PBEsol+D3 gives a neutral Sn self-interstitial (Snᵢ) in ordered Sn₀.₂₅Ge₀.₇₅ (Pmn2₁) (32-atom simulation cell) a calculated energy separation between the highest filled and lowest empty states of 0.000 eV.

rVV10 predicts that a sheet of 1T-HfS2 (P-3m1) (2 layers) has a valence band maximum below the vacuum level of 6.52 eV.

DFT (PBE) predicts that a (1 1 0) slab of Ag2 Ga1 Li1 (Fm3̄m) (6.6 Å thick layer) has a workfunction of 3.89 eV.

DFT (PBE) gives a (101̄0)-oriented film of hafnium metal (around 11 Å in thickness) an electronic DOS in a window of about ±0.2 eV centered on the Fermi energy of 1.327 states/eV per atom.

BLYP predicts that Ge1 O6 Si2 (C2) (remark: doubtful: it includes the strain energy of another functional's geometry) has an energy relative to the composition-weighted average of SiO₂ and GeO₂ in their P3221 forms of 13.23 meV per atom.

PET-OMat-S (machine-learned potential) gives O8 Sn3 W1 (Immm) a Debye temperature from elastic constants of 471.3 K.

DFT (PBEsol) gives a neutral B-site vacancy (V_B) (site 2 of 2) in Al2 B3 N5 (C2) (30-atom simulation cell) a mean radial displacement of the defect's first coordination shell (positive outward) of 0.213 Å and a largest host-atom relaxation distance of 0.269 Å.

Experiment gives bulk C (diamond, Fd-3m) a smallest direct gap of 7.4 eV (298 K). DFT (PBEsol) gives a (1 1 1) slab of diamond (carbon) (film thickness: 14.4 Å, termination: H) a calculated lowest direct band-gap energy E_dir of 2.724 eV.

DFT (PBEsol) predicts that the (110) surface of ZrTiSi4 (C2/m) (3.5 Å film) has an electronic DOS in a window of about ±0.2 eV centered on the Fermi energy of 0.875 states/eV per atom.

DFT (PBEsol) gives Zr-site Sc (Sc_Zr) in C2 Si1 Zr1 (P6₃mc) (25% Sc-doped) (remark: doubtful) a net magnetic moment of the simulation cell (spin only) of 0.389 μB and a largest atomic spin magnetic moment of 0.156 μB.

SevenNet-l3i5 (machine-learned potential) gives a (1 0 0) slab of ordered Si₀.₅Ge₀.₅ (I4̄m2) (film thickness: 7.9 Å, termination: H) an excess energy per unit surface area vs. the bulk and free H₂ molecules of 0.295 J/m².

DFT (PBEsol) gives gallium(III) nitride (Cmc2₁) (at a (112̄0) biaxial strain of -1.2%) a length of lattice vector a of 3.207 Å, a unit-cell edge length b of 5.444 Å and a length of lattice vector c of 5.121 Å.